Computed values

TlScHfSe4 in No. 62 / DFT (r2SCAN) / G-modulus 29 GPa / Young's modulus E 73 GPa